Simulation summary

Within rev-vdW-DF2//r²SCAN+rVV10, a full inhibitor layer of benzenethiol (bound by PhSH → C6H5S* + ½ H2) on bare Mo(110) (1.54 nm² cell, 2.0 molecules per nm²) (remark: r2SCAN+rVV10 missed its lab check on layers' densities and losses) is found to have a layer-averaged reaction energy per molecule of -4.51 eV.
Within rev-vdW-DF2//r²SCAN+rVV10, a full inhibitor layer of benzaldehyde (bound by benzaldehyde → benzaldehyde*) on bare TiN(100) (1.78 nm² cell, 2.2 molecules per nm²) (remark: r2SCAN+rVV10 missed its lab check on layers' densities and losses; some of the full layer's molecules are radicals) is found to have a layer-averaged reaction energy per molecule of -1.71 eV.
A full inhibitor layer of (dimethylamino)trimethylsilane (bound by SiMe3(NMe2) + H* → SiC3H9* + C2H7N) on Si0.5Ge0.5(100), with OH on each dimer's Si and H on its Ge, on alternate sides of the row (1.22 nm² cell, 3.3 molecules per nm²) was studied in rev-vdW-DF2//r²SCAN+rVV10 (remark: r2SCAN+rVV10 missed its lab check on layers' densities and losses), where its layer-averaged reaction energy per molecule equals -0.90 eV.
Within optB88-vdW//r²SCAN+rVV10, a full inhibitor layer of aniline (bound by aniline + OH* → C6H6N* + H2O) on hydroxyl-covered (-111) face of monoclinic-phase HfO2 with 2.3 singly coordinated and 2.3 bridging OH species per nm² (1.31 nm² cell, 4.6 molecules per nm²) (remark: r2SCAN+rVV10 missed its lab check on layers' densities and losses; the full layer is unfavourable at 200 °C and 100 Pa) is found to have a layer-averaged reaction energy per molecule of 0.16 eV.
Within rev-vdW-DF2//r²SCAN+rVV10, a full inhibitor layer of butanethiol (bound by BuSH → C4H9S* + ½ H2) on clean Cu(100) (1.01 nm² cell, 5.9 molecules per nm²) (remark: r2SCAN+rVV10 missed its lab check on layers' densities and losses) is found to have a layer-averaged reaction energy per molecule of -1.49 eV.
A full inhibitor layer of butylphosphonic acid (bound by BuPO3H2 → PC4H10O3* + ½ H2) on bare cubic TaN(100), distorted (1.54 nm² cell, 5.2 molecules per nm²) was studied in r²SCAN+rVV10 (remark: this method missed its lab check on layers' densities and losses; its electronic state is in doubt; r2SCAN+rVV10's magnetism here may be an artefact), where its layer-averaged reaction energy per molecule equals -4.25 eV.
Within rev-vdW-DF2//r²SCAN+rVV10, a full inhibitor layer of butanethiol (bound by BuSH → C4H9S* + ½ H2) on clean Ru(10-10) (0.92 nm² cell, 6.5 molecules per nm²) (remark: r2SCAN+rVV10 missed its lab check on layers' densities and losses; its electronic state is in doubt) is found to have a layer-averaged reaction energy per molecule of -2.05 eV.
A full inhibitor layer of pinacolborane (bound by HBpin → BC6H12O2* + ½ H2) on clean W(110) (1.48 nm² cell, 2.7 molecules per nm²) was studied in r²SCAN+rVV10 (remark: this method missed its lab check on layers' densities and losses), where its layer-averaged reaction energy per molecule equals -1.46 eV.
A full inhibitor layer of bis(dimethylamino)dimethylsilane (bound by SiMe2(NMe2)2 + H* → SiC4H12N* + C2H7N) on wurtzite CoO(0001) with 5.7 bridging OH per nm² (a model of cobalt's native oxide) (1.40 nm² cell, 2.8 molecules per nm²) was studied in rev-vdW-DF2//r²SCAN+rVV10 (remark: r2SCAN+rVV10 missed its lab check on layers' densities and losses; this form may be reached only by further steps; this method nearly closes the oxide's gap), where its layer-averaged reaction energy per molecule equals -0.91 eV.